crystal & system & functional & remark & quadrupole coupling C_Q of ⁷¹Ga [MHz] \\
\hline
amorphous oxide of Ga and Zn in the atomic ratio 2:1 & Ga atom (bonded to 4 O; 3.99 Å from the defect) at an O vacancy holding one H (charge +1; as H on metal; the missing O was bonded to 3 Ga; nearest metals Ga at 1.6 Å, Ga at 2.2 Å, Ga at 2.7 Å, Zn at 3.2 Å and Ga at 3.5 Å) & LAK on r²SCAN geometries & such values missed their lab check; a learned potential made the glass & 23.6 \\